Computed values

We ran MACE-MPA-0 (machine-learned potential) on CrPtNi3 (C2/m) and found that its bulk modulus B<sub>0</sub> is 205 GPa. We ran DFT-PBEsol on Hf4PdCu (P4/mmm) and found that its bulk modulus B<sub>0</sub> is 138 GPa. When ordered Sc<sub>0.75</sub>Al<sub>0.25</sub>N (P-43m, No. 215) is calculated with DFT-PBEsol, the bulk modulus B<sub>0</sub> is 158 GPa. We ran MACE-MPA-0 (machine-learned potential) on VCs<sub>2</sub>Cl<sub>4</sub>Br<sub>2</sub> (I4/mmm, No. 139) and found that its bulk modulus B<sub>0</sub> is 7 GPa. We ran DFT-PBEsol on CoRuY<sub>2</sub> (Fm-3m, No. 225) and found that its bulk modulus B<sub>0</sub> is 114 GPa. We ran rVV10 on In<sub>3</sub>Bi<sub>2</sub>SbTe<sub>9</sub> (Cm, No. 8) and found that its bulk modulus B<sub>0</sub> is 33 GPa. When ordered Ta<sub>0.5</sub>Nb<sub>0.5</sub>Pd<sub>5</sub>Ag<sub>2</sub> (Cmmm, No. 65) is calculated with MACE-MPA-0 (machine-learned potential), the bulk modulus B<sub>0</sub> is 142 GPa. We ran DFT-PBEsol on NiTa (P4/nmm, No. 129) and found that its bulk modulus B<sub>0</sub> is 230 GPa.